Simulation summary

compound  space group  functional  remark  highest zone-center phonon frequency [cm-1]
trigonal HfSiC2  P3m1  PET-MAD-S 1.6 (machine-learned potential)  without LO-TO splitting  825